- alpha-MnTe (space group P6$_{3}$/mmc, no. 194), transition: Néel: r²SCAN linear response, Monte Carlo Néel temperature by linear response 388 K [experiment: Néel temperature 307 K (thermopower in magnetic field)]